Formula  System  Functional  Remark  EB(Hf 4f7/2) (adsorbate-free surface E_vac = 0, calibrated to one experimental line) [eV]
bare monoclinic-phase HfO2 (001) substrate  surface Hf atom (bonded to 6 O and H; 1.0 Å below the adsorbate-free surface's top heavy atom) beside reacted Si2H6 (split into H5Si2 (on Hf and O) and H (on Hf)), adsorption density 0.95 nm⁻²  HSE06 ΔSCF on r2SCAN+rVV10 geometries  its lab check passed, but had no case like this; the surface is metastable, as it has a lower form; its calibration, in a metal, may not carry over; other products may be lower; less sure for a transition metal in a compound  21.87